Compound & Case & Theory & Remark & Zinc-67 quadrupolar coupling C_Q [MHz] & EFG asymmetry parameter η \\
\hline
non-crystalline InGaZnO4 & Zn atom (bonded to 5 O; to 4 O without the defect; 3.93 Å from the defect) at interstitial H (charge -1; as a hydroxyl; nearest metals Ga at 2.2 Å, Zn at 2.3 Å, Ga at 2.7 Å, Ga at 2.7 Å and In at 3.0 Å) & r²SCAN & such values missed their lab check; a learned potential made the glass; metals trap two of the electrons, and in HSE06 such forms are almost never as stable as charge +1 & 27.6 & 0.44 \\